Relaxed structures from a DFT study of Co on Al's site at the threading mixed (a+c) dislocation in AlN (P63mc)

They can include metastable forms and reference structures, such as a clean host or a free molecule. Learned potentials proposed many of the starting structures, and made any amorphous part.

The defect in the dipole's cell (Al335CoN336, charge -2, net moment 2 μB), relaxed in r2SCAN:
672
Lattice="18.421 -18.8895 1.8583 18.7425 18.8895 -2.6399 0 0 9.9566" pbc="T T T"
N 16.704 11.739 -1.473
N 22.888 11.658 -1.547
Al 27.506 7.217 -1.401
N 19.826 11.698 -1.427
N 15.291 14.497 -1.373
Al 25.941 9.849 -1.27
N 18.456 14.418 -1.255
N 21.546 14.377 -1.284
Al 24.446 7.203 -1.074
Al 13.499 9.946 -1.14
Al 26.101 4.568 -1.033
Al 15.114 7.205 -0.99
Al 22.876 9.871 -0.998
Al 24.456 12.52 -1.022
N 17.31 17.149 -0.978
N 20.384 17.097 -0.982
Al 18.263 7.215 -0.877
Al 21.374 7.201 -0.903
Al 16.653 9.922 -0.938
Al 19.786 9.896 -0.889
Al 15.133 12.661 -0.937
Al 16.842 4.515 -0.787
Al 19.968 4.518 -0.757
Al 23.053 4.517 -0.83
Al 18.292 12.603 -0.798
Al 21.399 12.57 -0.825
Al 34.469 0.994 -0.664
Al 24.871 1.85 -0.654
Al 27.929 2.017 -0.733
Al 31.341 1.329 -0.61
Al 18.694 1.819 -0.565
Al 21.787 1.818 -0.586
Al 16.931 15.338 -0.615
Al 20.051 15.285 -0.584
Al 29.606 -0.556 -0.547
N 32.009 4.817 -0.501
Al 23.607 -0.878 -0.361
Al 26.688 -0.805 -0.379
Al 18.89 18.011 -0.287
Al 33.382 3.731 -0.159
Al 25.485 -3.56 -0.086
Al 9.439 0.449 -0.062
N 30.407 -4.287 0.004
N 7.095 4.411 -0.01
Al 6.545 0.775 0.056
Al 3.485 0.866 0.057
Al 27.204 -6.228 0.208
Al 13.183 -3.682 0.237
Al 28.71 -3.375 0.181
N 28.813 4.712 0.328
N 8.836 7.094 0.315
Al 5.425 3.535 0.388
Co 30.608 4.013 0.517
N 10.376 4.266 0.491
N 27.417 7.288 0.474
N 10.408 9.906 0.475
Al 30.359 -6.122 0.563
N 8.711 -4.669 0.629
Al 8.617 3.43 0.608
N 25.886 9.898 0.613
Al 11.767 -6.376 0.702
Al 7.193 6.205 0.708
N 11.967 7.111 0.666
N 7.167 -7.276 0.789
N 26.013 4.558 0.844
N 24.408 7.216 0.812
N 13.522 9.937 0.777
N 32.675 -1.6 0.904
Al 29.004 6.402 0.875
N 15.128 7.189 0.923
N 22.846 9.892 0.894
N 24.404 12.568 0.866
Al 10.256 -9.026 0.967
Al 10.267 -3.889 0.993
N 13.681 4.409 0.976
N 18.27 7.207 1.027
N 21.364 7.201 0.993
Al 27.464 9.022 1.039
N 16.664 9.92 0.97
N 19.777 9.904 1.01
N 15.154 12.661 0.973
Al 32.205 -3.396 1.082
N 27.999 1.947 1.149
N 16.858 4.494 1.121
N 19.975 4.504 1.143
N 23.038 4.504 1.063
Al 10.363 6.122 1.054
N 18.282 12.617 1.105
N 21.367 12.597 1.072
Al 8.74 -6.421 1.199
N 5.812 -4.575 1.164
N 29.655 -1.03 1.212
N 34.514 1.024 1.238
N 24.898 1.812 1.246
Al 11.938 8.972 1.209
N 31.431 1.253 1.294
N 12.505 1.611 1.34
N 15.614 1.763 1.326
N 18.712 1.799 1.338
N 21.805 1.798 1.316
Al 25.987 6.343 1.307
N 20.008 15.317 1.318
N 16.901 15.352 1.291
Al 27.61 3.749 1.379
Al 13.558 6.258 1.429
Al 24.408 8.985 1.373
Al 13.514 11.783 1.369
N 7.792 -1.97 1.501
N 20.537 -0.91 1.549
N 23.622 -0.907 1.538
N 26.707 -0.865 1.523
Al 15.076 9.022 1.469
Al 22.904 11.653 1.541
N 4.72 -1.837 1.603
N 11.329 -1.323 1.642
N 14.362 -0.992 1.644
N 17.45 -0.918 1.581
Al 34.253 -0.8 1.589
Al 12.164 3.439 1.552
Al 16.717 6.314 1.608
Al 19.843 6.31 1.644
Al 22.933 6.302 1.552
Al 18.221 9.013 1.588
Al 21.332 8.989 1.559
Al 16.687 11.727 1.596
N 18.85 18.05 1.612
N 22.323 -14.39 1.707
N 19.212 -14.339 1.71
Al 7.374 -3.752 1.727
Al 15.327 3.582 1.729
Al 24.617 3.621 1.657
N 33.362 3.763 1.723
Al 19.822 11.688 1.651
Al 15.246 14.456 1.681
N 16.176 -14.27 1.842
N 19.253 -3.613 1.766
N 22.353 -3.622 1.752
N 25.486 -3.606 1.824
Al 31.262 -0.562 1.761
N 9.413 0.481 1.8
Al 18.458 3.613 1.789
Al 21.556 3.608 1.767
Al 18.427 14.394 1.817
Al 21.529 14.357 1.798
Al 18.825 -17.979 1.93
N 20.93 -11.687 1.868
N 24.078 -11.74 1.936
N 22.549 -9.022 1.943
N 20.943 -6.317 1.886
N 24.068 -6.326 1.935
N 16.182 -3.63 1.871
N 6.556 0.815 1.946
Al 26.548 0.983 1.886
N 17.832 -11.64 1.951
N 19.431 -8.99 1.956
N 17.849 -6.302 1.963
Al 4.38 -3.646 1.978
Al 14.134 0.835 2.021
N 3.509 0.895 1.956
Al 17.209 0.898 2.004
Al 20.301 0.905 1.991
Al 23.405 0.913 1.956
Al 29.77 1.928 2.019
Al 33.025 1.972 1.988
N 16.346 -8.964 2.115
N 25.692 -9.039 2.071
N 27.211 -6.294 2.118
N 13.157 -3.751 2.104
N 28.666 -3.578 2.09
Al 17.269 17.121 2.093
Al 20.349 17.072 2.093
Al 20.724 -15.298 2.204
N 14.766 -11.568 2.201
N 14.781 -6.331 2.18
Al 19.033 -1.802 2.223
Al 22.123 -1.801 2.202
Al 25.225 -1.766 2.212
Al 28.327 -1.702 2.234
Al 11.172 0.522 2.187
Al 17.656 -15.259 2.27
Al 15.958 -1.822 2.292
Al 9.494 -1.505 2.341
Al 6.337 -1.022 2.28
Al 3.23 -0.926 2.33
N 5.449 3.571 2.296
Al 19.361 -12.583 2.435
Al 22.467 -12.619 2.423
N 13.262 -8.952 2.429
Al 20.826 -4.506 2.391
Al 23.947 -4.497 2.421
Al 12.908 -1.963 2.401
Al 20.979 -9.904 2.511
Al 19.408 -7.2 2.527
Al 22.51 -7.212 2.507
N 30.407 -6.16 2.481
Al 17.75 -4.504 2.46
N 8.63 3.433 2.498
N 30.262 3.673 2.459
Al 16.291 -12.537 2.594
N 11.702 -11.564 2.629
Al 17.893 -9.881 2.604
Al 24.103 -9.934 2.565
Al 25.647 -7.207 2.62
N 11.712 -6.327 2.581
Al 27.109 -4.451 2.585
Al 2.017 1.801 2.649
Al 31.834 4.579 2.621
N 7.222 6.222 2.618
Al 16.347 -7.198 2.687
Al 14.724 -4.547 2.655
Al 8.188 1.588 2.655
Al 5.102 1.74 2.655
Al 27.246 -9.949 2.765
N 10.195 -8.973 2.846
N 10.142 -3.647 2.762
N 28.937 6.398 2.759
Al 14.835 -9.844 2.853
Al 28.8 -7.125 2.879
N 27.413 9.003 2.923
Al 13.27 -12.476 2.984
Al 13.294 -7.2 3.001
N 32.158 -3.454 2.964
N 10.418 6.122 2.977
N 8.683 -6.35 3.078
Al 11.704 -4.544 3.1
Al 30.401 -4.304 3.06
Al 7.094 4.373 3.052
N 11.972 8.956 3.127
Al 11.779 -9.845 3.242
N 25.921 6.319 3.199
N 27.468 3.655 3.256
N 13.585 6.241 3.34
N 24.365 8.973 3.264
N 13.543 11.784 3.287
Al 10.259 -7.239 3.445
N 12.145 3.449 3.445
Al 29.013 4.647 3.411
N 22.885 6.282 3.448
Al 8.805 7.087 3.375
N 15.094 9.016 3.38
N 22.886 11.66 3.431
N 34.22 -0.768 3.484
N 24.532 3.587 3.548
N 16.711 6.299 3.513
N 19.815 6.294 3.545
N 18.218 9.01 3.492
N 21.309 8.984 3.455
Al 10.38 9.913 3.537
N 16.704 11.739 3.506
N 7.276 -3.661 3.594
N 31.274 -0.565 3.639
N 15.304 3.561 3.636
Al 10.422 4.297 3.577
Al 27.478 7.25 3.567
N 19.825 11.698 3.551
N 15.295 14.497 3.601
Al 8.83 -4.62 3.747
N 18.419 3.587 3.693
N 21.498 3.577 3.666
Al 11.949 7.127 3.727
Al 25.932 9.862 3.709
N 18.457 14.418 3.723
N 21.546 14.378 3.694
N 18.854 -17.949 3.833
N 26.433 0.934 3.787
N 29.557 1.335 3.81
Al 13.498 9.945 3.838
Al 7.212 -7.251 3.887
N 4.316 -3.599 3.87
N 14.106 0.801 3.917
N 17.17 0.865 3.903
N 20.249 0.871 3.892
N 23.334 0.873 3.857
N 33.026 2.034 3.875
Al 26.05 4.58 3.946
Al 24.435 7.21 3.903
Al 32.625 -1.663 3.965
Al 13.659 4.453 4.037
Al 15.113 7.205 3.989
Al 16.653 9.922 4.041
Al 22.872 9.874 3.98
Al 24.453 12.525 3.958
Al 15.134 12.659 4.042
N 20.381 17.097 3.995
N 17.301 17.15 3.997
N 20.744 -15.269 4.107
N 18.988 -1.835 4.122
N 22.074 -1.836 4.103
N 25.168 -1.812 4.114
N 28.252 -1.706 4.119
N 11.155 0.555 4.063
Al 18.261 7.215 4.102
Al 21.369 7.203 4.075
Al 19.784 9.897 4.089
N 17.661 -15.226 4.168
N 15.915 -1.859 4.189
N 9.432 -1.386 4.245
N 6.281 -0.966 4.183
N 3.18 -0.88 4.231
Al 27.895 2.02 4.209
Al 16.84 4.516 4.192
Al 19.962 4.518 4.222
Al 23.035 4.519 4.151
Al 18.292 12.603 4.18
Al 21.397 12.572 4.154
N 19.367 -12.56 4.332
N 22.482 -12.596 4.326
Al 5.824 -4.595 4.262
N 20.794 -4.529 4.291
N 23.925 -4.524 4.33
N 12.886 -2.018 4.281
Al 34.479 0.984 4.317
Al 31.427 1.202 4.31
Al 24.865 1.845 4.315
N 20.977 -9.894 4.411
N 19.384 -7.206 4.424
N 22.501 -7.22 4.411
N 17.706 -4.53 4.354
Al 12.506 1.676 4.41
Al 15.598 1.793 4.4
Al 18.693 1.818 4.413
Al 21.784 1.817 4.391
Al 16.937 15.337 4.365
Al 20.052 15.285 4.395
N 16.288 -12.511 4.485
N 17.877 -9.869 4.497
N 24.115 -9.928 4.473
N 25.656 -7.216 4.535
N 14.663 -4.58 4.54
N 27.102 -4.465 4.498
Al 29.572 -0.488 4.454
N 8.139 1.652 4.546
N 1.981 1.843 4.548
Al 17.356 -17.038 4.55
N 16.306 -7.208 4.576
Al 7.737 -2.043 4.601
Al 20.52 -0.891 4.626
Al 23.604 -0.882 4.615
Al 26.666 -0.804 4.601
N 5.066 1.787 4.554
N 31.834 4.681 4.551
N 27.273 -9.961 4.682
N 14.798 -9.849 4.741
Al 4.685 -1.868 4.68
Al 11.295 -1.21 4.738
Al 14.348 -0.952 4.72
Al 17.435 -0.894 4.659
Al 18.888 18.011 4.691
Al 19.228 -14.373 4.792
Al 22.335 -14.418 4.782
N 28.828 -7.146 4.8
Al 19.242 -3.597 4.845
Al 22.337 -3.601 4.827
Al 33.369 3.713 4.791
Al 16.173 -14.316 4.931
N 13.229 -12.479 4.869
Al 20.937 -11.701 4.945
N 13.24 -7.223 4.885
Al 25.465 -3.565 4.898
Al 9.439 0.449 4.915
Al 24.07 -11.75 5.005
Al 17.852 -11.666 5.033
Al 19.437 -8.993 5.036
Al 22.543 -9.018 5.017
Al 17.853 -6.295 5.047
Al 20.937 -6.305 4.964
Al 24.054 -6.306 5.007
N 11.62 -4.624 4.968
N 30.383 -4.306 4.956
Al 16.181 -3.607 4.956
Al 6.545 0.776 5.035
Al 3.484 0.867 5.035
N 7.094 4.412 4.968
N 11.733 -9.855 5.123
Al 25.674 -9.028 5.14
Al 28.653 -3.469 5.096
Al 16.365 -8.979 5.205
Al 27.19 -6.246 5.194
Al 13.182 -3.681 5.215
Al 14.803 -11.636 5.294
N 10.2 -7.266 5.324
Al 14.802 -6.319 5.275
N 28.935 4.674 5.265
N 8.836 7.097 5.293
Al 5.423 3.536 5.366
N 27.427 7.266 5.445
Al 13.307 -8.983 5.522
Al 30.356 -6.123 5.538
N 10.375 4.267 5.47
N 10.408 9.914 5.453
N 8.71 -4.663 5.609
Al 8.617 3.431 5.587
Al 30.51 3.885 5.594
N 11.966 7.113 5.645
N 25.892 9.89 5.593
Al 11.771 -11.614 5.728
Al 11.767 -6.371 5.681
Al 7.193 6.207 5.687
N 7.163 -7.266 5.768
N 26.049 4.564 5.823
N 24.412 7.214 5.791
N 13.521 9.941 5.755
N 24.406 12.564 5.845
Al 10.252 -9.015 5.946
N 32.646 -1.601 5.873
Al 29.011 6.407 5.85
N 15.128 7.19 5.902
N 16.663 9.922 5.948
N 22.848 9.891 5.872
Al 10.267 -3.882 5.975
N 13.681 4.41 5.954
N 23.046 4.508 6.042
Al 10.363 6.124 6.033
N 18.27 7.207 6.005
N 21.365 7.201 5.971
Al 27.47 9.01 6.018
N 19.777 9.904 5.989
N 15.155 12.667 5.951
N 5.811 -4.571 6.143
Al 32.227 -3.409 6.074
N 27.948 1.953 6.081
N 16.858 4.494 6.1
N 19.978 4.505 6.122
N 18.283 12.618 6.083
N 21.368 12.596 6.05
Al 8.739 -6.415 6.178
N 34.501 1.03 6.222
N 31.453 1.344 6.189
N 24.883 1.823 6.215
Al 11.938 8.975 6.188
N 29.559 -0.535 6.317
N 12.505 1.611 6.319
N 15.613 1.762 6.304
N 18.711 1.8 6.316
N 21.801 1.8 6.292
Al 25.989 6.346 6.296
Al 13.516 11.789 6.348
N 20.01 15.317 6.296
N 16.905 15.355 6.271
N 17.325 -16.997 6.449
Al 27.639 3.746 6.37
Al 13.558 6.259 6.408
Al 15.075 9.024 6.447
Al 24.409 8.984 6.353
N 7.791 -1.968 6.48
N 20.534 -0.909 6.527
N 23.615 -0.902 6.515
N 26.663 -0.827 6.485
Al 12.164 3.439 6.531
Al 22.935 6.304 6.533
Al 21.332 8.989 6.538
Al 22.905 11.652 6.52
N 4.718 -1.836 6.581
N 11.327 -1.326 6.62
N 14.361 -0.993 6.623
N 17.449 -0.918 6.559
Al 34.253 -0.798 6.57
Al 24.63 3.631 6.634
Al 16.717 6.315 6.586
Al 19.844 6.311 6.623
Al 18.221 9.014 6.567
Al 16.687 11.729 6.575
Al 19.822 11.688 6.63
N 18.857 18.049 6.589
N 22.32 -14.389 6.686
N 19.202 -14.338 6.689
Al 7.373 -3.749 6.706
N 19.253 -3.614 6.745
N 22.355 -3.62 6.732
Al 31.319 -0.512 6.73
Al 15.328 3.582 6.708
Al 21.561 3.61 6.746
N 33.384 3.783 6.669
Al 15.249 14.463 6.67
N 16.144 -14.268 6.816
N 20.93 -11.686 6.846
N 16.181 -3.632 6.849
N 25.49 -3.59 6.806
N 9.414 0.482 6.777
Al 18.459 3.613 6.767
Al 18.428 14.394 6.797
Al 21.531 14.356 6.777
Al 18.826 -17.978 6.91
N 24.079 -11.737 6.915
N 17.83 -11.644 6.926
N 19.43 -8.991 6.934
N 22.551 -9.02 6.921
N 17.847 -6.305 6.942
N 20.944 -6.317 6.865
N 24.071 -6.321 6.913
N 6.556 0.816 6.925
N 3.508 0.896 6.934
Al 23.397 0.919 6.934
Al 26.506 1.009 6.877
Al 29.609 1.411 6.891
Al 4.379 -3.644 6.956
N 28.684 -3.485 6.988
Al 14.134 0.835 6.999
Al 17.209 0.898 6.982
Al 20.299 0.906 6.969
Al 33.021 2.007 6.992
N 16.343 -8.974 7.094
N 25.697 -9.028 7.052
N 27.222 -6.26 7.104
N 13.157 -3.754 7.082
Al 17.278 17.124 7.076
Al 20.353 17.072 7.071
Al 17.641 -15.256 7.244
Al 20.719 -15.297 7.181
N 14.767 -11.598 7.176
N 14.781 -6.335 7.159
Al 19.032 -1.802 7.201
Al 22.12 -1.799 7.181
Al 25.216 -1.754 7.199
Al 28.296 -1.62 7.152
Al 11.173 0.522 7.165
Al 15.958 -1.823 7.271
Al 9.491 -1.499 7.319
Al 6.336 -1.02 7.259
Al 3.229 -0.925 7.308
N 5.449 3.571 7.274
Al 19.362 -12.582 7.413
Al 22.467 -12.618 7.402
N 13.264 -8.963 7.406
Al 17.749 -4.506 7.439
Al 20.828 -4.506 7.37
Al 23.954 -4.492 7.401
Al 12.906 -1.966 7.38
N 30.401 3.688 7.373
Al 20.981 -9.903 7.489
Al 24.106 -9.929 7.544
Al 19.409 -7.2 7.506
Al 22.514 -7.209 7.485
N 30.406 -6.139 7.463
N 8.63 3.433 7.476
Al 16.301 -12.541 7.581
N 11.707 -11.578 7.601
Al 17.895 -9.883 7.582
Al 25.656 -7.19 7.601
N 11.715 -6.333 7.56
Al 14.724 -4.55 7.634
Al 27.144 -4.396 7.564
Al 8.188 1.589 7.633
Al 5.102 1.741 7.633
Al 2.016 1.802 7.627
N 7.222 6.223 7.596
Al 27.248 -9.945 7.744
Al 16.346 -7.203 7.665
N 10.144 -3.653 7.745
Al 31.95 4.624 7.665
N 28.962 6.343 7.725
Al 14.834 -9.858 7.831
N 10.201 -8.984 7.826
Al 13.277 -12.488 7.922
Al 28.803 -7.114 7.86
N 32.163 -3.445 7.945
N 27.424 8.979 7.899
Al 13.296 -7.208 7.979
Al 7.094 4.373 8.03
N 10.418 6.122 7.955
N 8.685 -6.356 8.056
Al 11.705 -4.551 8.079
Al 30.422 -4.287 8.06
N 11.973 8.957 8.105
Al 11.785 -9.857 8.225
N 27.527 3.636 8.22
N 25.935 6.309 8.18
N 24.37 8.967 8.241
N 13.586 6.241 8.319
N 13.545 11.785 8.263
Al 10.261 -7.247 8.423
N 12.145 3.449 8.423
N 22.891 6.281 8.427
Al 8.806 7.089 8.353
N 15.094 9.016 8.358
N 21.312 8.983 8.434
N 34.24 -0.759 8.459
N 24.558 3.589 8.522
Al 29.116 4.58 8.468
N 16.713 6.299 8.492
N 19.818 6.294 8.523
N 18.219 9.01 8.47
Al 10.381 9.916 8.515
N 7.277 -3.663 8.572
N 31.325 -0.497 8.586
N 15.305 3.561 8.614
N 21.508 3.579 8.644
Al 10.422 4.297 8.556
Al 8.83 -4.625 8.725
N 18.423 3.588 8.671
Al 11.949 7.127 8.705
N 18.852 -17.949 8.811
N 4.317 -3.6 8.848
N 23.338 0.879 8.836
N 26.439 0.951 8.783
N 29.516 1.268 8.761
Al 7.215 -7.257 8.866
N 14.107 0.801 8.895
N 17.171 0.865 8.882
N 20.251 0.873 8.87
N 33.011 2.057 8.878
N 28.221 -1.696 9.009
Al 32.641 -1.613 8.971
N 11.155 0.554 9.041
Al 13.66 4.453 9.015
N 20.745 -15.269 9.084
N 17.666 -15.225 9.139
N 18.989 -1.834 9.1
N 22.077 -1.833 9.082
N 25.17 -1.801 9.1
Al 5.825 -4.597 9.24
N 15.916 -1.86 9.167
N 9.432 -1.385 9.222
N 6.282 -0.966 9.161
N 3.183 -0.881 9.208
N 19.369 -12.558 9.31
N 22.484 -12.594 9.305
N 17.708 -4.529 9.332
N 20.798 -4.527 9.27
N 23.936 -4.519 9.308
N 12.887 -2.019 9.259
N 20.979 -9.893 9.39
N 19.387 -7.205 9.402
N 22.505 -7.218 9.389
Al 12.506 1.676 9.389
Al 15.599 1.793 9.379
Al 17.355 -17.036 9.529
N 16.295 -12.507 9.468
N 17.88 -9.867 9.475
N 24.117 -9.925 9.451
N 25.665 -7.206 9.512
N 14.664 -4.58 9.518
N 27.15 -4.431 9.481
N 8.14 1.651 9.524
N 1.982 1.842 9.526
N 5.067 1.787 9.533
N 16.307 -7.207 9.554
Al 7.738 -2.044 9.579
Al 17.436 -0.894 9.637
Al 20.521 -0.89 9.604
N 27.275 -9.959 9.66
N 14.802 -9.847 9.714
Al 4.687 -1.869 9.658
Al 11.295 -1.211 9.716
Al 14.348 -0.952 9.698
Al 19.231 -14.373 9.77
Al 22.336 -14.418 9.759
N 13.24 -12.469 9.783
N 28.836 -7.142 9.777
Al 19.244 -3.596 9.823
Al 22.344 -3.599 9.804
Al 16.193 -14.313 9.915
Al 20.939 -11.7 9.924
N 13.241 -7.227 9.863
Al 20.939 -6.304 9.942
N 11.622 -4.628 9.947
Al 16.182 -3.607 9.934
Al 17.856 -11.661 10.016
Al 24.071 -11.748 9.983
Al 19.439 -8.991 10.015
Al 22.545 -9.016 9.995
Al 17.854 -6.294 10.025
Al 24.058 -6.302 9.985
N 11.738 -9.871 10.104
Al 25.678 -9.023 10.117
Al 16.367 -8.978 10.183
Al 14.8 -11.631 10.273
N 10.203 -7.274 10.302
Al 14.802 -6.321 10.253
Al 13.308 -8.988 10.502
Al 11.787 -11.64 10.709
N 17.326 -16.996 11.426
